Calculated properties

Formula  Symmetry  Case  Method  Relative energy (rutile phase = 0) [meV atom⁻¹]
rutile germanium(IV) oxide  P4₂/mnm  Pnnm before geometry optimization  GGA-PBEsol  0.000
cubic titanium(IV) oxide  Fm3̄m  -  GFN1-xTB (tight binding)  366.8